First-principles data

SnPdCa [P-62m] by DFT-r2SCAN -> formation energy -0.81 eV/atom
SnPd3Te [Pmmn] by r2SCAN+rVV10 -> formation energy -0.41 eV/atom